{"formula": "La₄Cu₆MnS₁₀", "sg": "P1̄", "xc": "rev-vdW-DF2", "formation energy [eV/atom]": -1.28}
{"formula": "tetragonal SrC2", "sg": "I4/mmm", "xc": "optB86b-vdW", "formation energy [eV/atom]": -0.07, "observed": "formation enthalpy = -84.5 kJ/mol (tetragonal, 298 K)"}